Formula & Symmetry & Functional & Calculated bandgap [eV] \\
\hline
L11 PdAg & No. 166 & DFT-r2SCAN & 0.00 \\
cubic spinel zinc indate & - & DFT-HSE06 & 2.98 \\
MgS & F-43m & DFT-HSE06 & 4.57 \\
Sc$_3$InNb$_4$(PO$_4$)$_8$(SO$_4$)$_4$ & No. 1 & r2SCANh & 3.96 \\